With r2SCAN+rVV10, we obtain for the band of the bend of CH bonded to two C and Ru (mixed with the rock of CH2 bonded to two C; the 4th highest in wavenumber of 5 such; 8 modes per cell) at the reacting site after the step Ru(EtCp)2 → C14H17Ru* + H* (Ru(EtCp)2 dissociates at a C-H bond of an ethyl's CH3) on clean Ir(111) surface (cell area 1.0 nm²) (remark: the product may have lower forms) a contribution of the assigned motion to the band of 69 %. Calculations on the band of the wag of CH2 bonded to C and Mo (mixed with the rock of CH3 bonded to C; one mode per cell) at the reacting site after the step O-MoCl4* + BEt3 → O-MoEtCl3* + BEt2Cl (earlier: MoCl5 binds at O-H and loses Cl as HCl) on (101) surface of α-cristobalite SiO2 with 4.9 Q³ silanols/nm² (cell area 1.6 nm²) with r2SCAN+rVV10 (remark: the product may have lower forms) yield a contribution of the assigned motion to the band of 59 %. With r2SCAN+rVV10, we obtain for the band of the Hf-Cl stretch of Cl bonded to Hf (the lower in wavenumber of 2 such; one mode per cell) at the reacting site after the step N-H* + HfCl4 → N-HfCl3* + HCl on silicon (100)-(2×1) surface with one NH2 group and one hydrogen atom per dimer and the groups lined up on one side of the row (cell area 1.2 nm²) (remark: the product may have lower forms; less sure, as it couples to atoms that were held) a contribution of the assigned motion to the band of 70 %. With r2SCAN+rVV10, we obtain for the band of the bend of CH bonded to two C (the 3rd highest in wavenumber of 9 such; 2 modes per cell) at the reacting site after the step O-H* + SiPh(OMe)3 → O-SiPh(OMe)2* + MeOH on hydroxylated α-Al2O3(0001) slab bearing 15.3 bridging OH per square nanometer of surface (cell area 1.4 nm²) (remark: the product may have lower forms) a contribution of the assigned motion to the band of 77 %.